Calculated properties

When the outward F diffusion step at the IrAl(110) surface terminated by Al and Ir (F coverage 5.9 atoms/nm² (3 per cell), most weakly bound atom moving from its most stable subsurface site (depth ≤ 2.15 Å) to its most stable surface site, the rest staying adsorbed) is calculated with rev-vdW-DF2 + harmonic transition-state theory (remark: not checked against measurements; a whole plane shifted sideways, so it may depend on the slab's size; the saddle leads to a state with another adatom moved), the log10 of the rate constant in s⁻¹ (200 °C) is 12.4, the log10 of the rate constant in s⁻¹ (300 °C) is 12.5 and the log10 of the rate constant in s⁻¹ (400 °C) is 12.6.

We ran transition-state theory on r2SCAN+rVV10 on the reaction Si-O + NH3 → Si-NH2 + H-O of one molecule with one Si-O bond in amorphous SiOₓ with x = 1.5 (modelled as Si44O66) (at one 1.63 Å bond picked as typical, with the attacked Si bonded to 4 O, and the leaving O to 2 Si at an angle of 156° to the bond) (remark: not checked against measurements; the glass is a bond-switching model; may be several orders of magnitude too high; no tunnelling or back reaction) and found that its log10 of the rate constant in s⁻¹ (once the molecule is beside the bond, 25 °C) is -22.7 and its log10 of the rate per bond in s⁻¹ (in equilibrium with the gas at 1 bar, 25 °C) is -24.4.

When the reaction Si-O + HF → Si-F + H-O of one molecule with one Si-O bond in Y₂Si₂O₇ in the amorphous state (single typical site: bond length 1.67 Å, Si under attack with 4 O neighbors, departing O with 2 Si neighbors and a bond angle of 123°) is calculated with transition-state theory on r2SCAN+rVV10 (remark: not checked against measurements; a learned potential made the glass; other bonds change too; the search is unsure in glasses with a metal; the highest of 2 saddles; the H passes by way of another atom; rough, as the saddle's unstable mode wasn't resolved; a higher saddle may lie on the way; no tunnelling or back reaction), the log10 of the rate constant in s⁻¹ (once the molecule is beside the bond, 400 °C) is -6.4, the log10 of the rate per bond in s⁻¹ (in equilibrium with the gas at 1 bar, 400 °C) is -6.6, the log10 of the rate constant in s⁻¹ (once the molecule is beside the bond, 900 °C) is 1.7 and the log10 of the rate per bond in s⁻¹ (in equilibrium with the gas at 1 bar, 900 °C) is -1.2.

When the reaction Ge-O + HCl → Ge-Cl + H-O of one molecule with one Ge-O bond in amorphous GeO2 (at one 1.75 Å bond picked as typical, with the attacked Ge bonded to 4 O, and the leaving O to 2 Ge at an angle of 126° to the bond) is calculated with transition-state theory on r2SCAN+rVV10 (remark: not checked against measurements; a learned potential made the glass; may be several orders of magnitude too high; the highest of 2 saddles; no tunnelling or back reaction), the log10 of the rate constant in s⁻¹ (once the molecule is beside the bond, 25 °C) is -4.9 and the log10 of the rate per bond in s⁻¹ (in equilibrium with the gas at 1 bar, 25 °C) is -6.3.

We ran RPBE + harmonic transition-state theory on rescaled rev-vdW-DF2 geometries and vibrations on outward diffusion of B at the stepped Rh(211) surface (1.4 B atoms/nm², from its most stable site 2.15 to 4.3 Å deep to that up to 2.15 Å deep) (remark: not checked against measurements) and found that its log10 of the rate constant in s⁻¹ (200 °C) is -5.7, its log10 of the rate constant in s⁻¹ (300 °C) is -2.4 and its log10 of the rate constant in s⁻¹ (400 °C) is -0.1.

When S migration at Nb(110) (toward the bulk) (1.6 S nm⁻², initial state: lowest-energy site ≤ 2.15 Å deep, final state: lowest-energy site 2.15–4.3 Å deep) is calculated with r2SCAN+rVV10 + harmonic transition-state theory on rescaled rev-vdW-DF2 geometries and vibrations (remark: not checked against measurements; a host atom moved far off its site), the log10 of the rate constant in s⁻¹ (200 °C) is -8.6, the log10 of the rate constant in s⁻¹ (300 °C) is -4.8 and the log10 of the rate constant in s⁻¹ (400 °C) is -2.2.

When the reaction Se-Se + H2 → Se-H + H-Se of one molecule with one Se-Se bond in As₂Se₃ in the amorphous state (at one 2.37 Å bond picked for a low product, with the attacked Se bonded to 1 Se and 1 As, and the leaving Se to 1 Se and 1 As at an angle of 97° to the bond) is calculated with transition-state theory on r2SCAN+rVV10 (remark: not checked against measurements; a learned potential made the glass; other bonds change too; may be several orders of magnitude too high; no tunnelling or back reaction), the log10 of the rate constant in s⁻¹ (once the molecule is beside the bond, 25 °C) is -15.1 and the log10 of the rate per bond in s⁻¹ (in equilibrium with the gas at 1 bar, 25 °C) is -25.0.

We ran rev-vdW-DF2 + harmonic transition-state theory on N out-diffusion at the Si-terminated C49-TiSi₂(021) surface (axes a < c < b, the most weakly bound atom of an adsorbed layer of 9.8 N atoms/nm² (8 per cell), with the others left on the surface, from its most stable site up to 2.37 Å deep to that on the surface) (remark: not checked against measurements; the real surface would probably be partly covered by its own adatoms; the layer reconstructs the surface, and other reconstructions may be lower; a whole plane shifted sideways, so it may depend on the slab's size; a lower route may have been missed; the highest saddle may be that of a move along the surface; rough, as the saddle is mainly a motion of other atoms) and found that its log10 of the rate constant in s⁻¹ (200 °C) is 7.2, its log10 of the rate constant in s⁻¹ (300 °C) is 8.2 and its log10 of the rate constant in s⁻¹ (400 °C) is 9.0.